Calculated properties

Calculations on tin dioxide (SnO2) in I-42d, no. 122 with DFT (PBEsol) yield a lowest zone-center optical phonon frequency (negative if imaginary) of 109.5 cm-1, an average electronic part of the relative permittivity of 3.028, an orientationally averaged refractive index in the long-wavelength limit of 1.740 and an optical anisotropy Δn (ne − no) of 0.000. When SnO2 (P42/mnm) is measured, the refractive index is 2 (at 589 nm). When SnO2 (cassiterite (rutile), P42/mnm) is measured, the size of the birefringence is 0.097 (at 589 nm). When SnO2 (rutile, P42/mnm) is measured, the electronic permittivity is 4. With SevenNet-l3i5 (machine-learned potential), we obtain for L10 iron palladium in P4/mmm, no. 123 a lowest zone-center optical phonon frequency (negative if imaginary) of 127.9 cm-1. With SevenNet-0 (machine-learned potential), we obtain for potassium yttrium tetrafluoride (KYF4) in R-3m, no. 166 (+3% shear deformation between [0001] and [1-100]) a lowest zone-center optical phonon frequency (negative if imaginary) of 83.04 cm-1. Calculations on LaScGe in I4/mmm, no. 139 with PET-OMAD-S (machine-learned potential) yield a lowest zone-center optical phonon frequency (negative if imaginary) of 75.13 cm-1. With PET-OMat-S (machine-learned potential), we obtain for NaNi4Sb12 in Im-3, no. 204 a lowest zone-center optical phonon frequency (negative if imaginary) of 47.77 cm-1. Calculations on YIn3 in Pm-3m, no. 221 (at 10 GPa) with DFT (PBE) yield a lowest zone-center optical phonon frequency (negative if imaginary) of 111.8 cm-1. With DFT (PBE), we obtain for LiGaAsCl in I2_12_12_1, no. 24 (-2% biaxial strain parallel to (010)) a lowest zone-center optical phonon frequency (negative if imaginary) of 72.66 cm-1. With PET-OMat-S (machine-learned potential), we obtain for ZnSnPAs in Pmm2, no. 25 a lowest zone-center optical phonon frequency (negative if imaginary) of 67.71 cm-1.